DFT results

(111) cubic NbW surface (Fd-3m, no. 227), 7.4 Å thin film by r²SCAN => average nearest-neighbor distance 2.672 Å, slab thickness between the outermost nuclei 6.221 Å, minimum nearest-neighbour distance 2.648 Å
(0001) hexagonal BaAu3Bi3 surface (P6_3/m, no. 176), 7.2 Å thin film by PBEsol => average nearest-neighbor distance 2.874 Å, slab thickness between the outermost nuclei 5.584 Å, minimum nearest-neighbour distance 2.785 Å
monoclinic PtSnV2Se8 (C2/m, no. 12), atomically thin sheet, N = 2 layers by rVV10 (remark: doubtful: the cells may differ in a second way, such as a distortion that only some of them made, so their differences needn't come from the stated change) => average nearest-neighbor distance 2.528 Å, z_max − z_min of the atomic positions 9.325 Å, mean interlayer distance 5.918 Å
CoSn2 (I4/mcm), (101) surface, 10.2 Å film by PBEsol => average nearest-neighbor distance 2.601 Å, slab thickness between the outermost nuclei 8.883 Å, minimum nearest-neighbour distance 2.522 Å